First-principles data

Compound & Symmetry & Method & Minimum pair distance r$_{min}$ around Ag sites [Å] \\
\hline
LiAgF$_{2}$ & Cm & PBEsol & 2.326 \\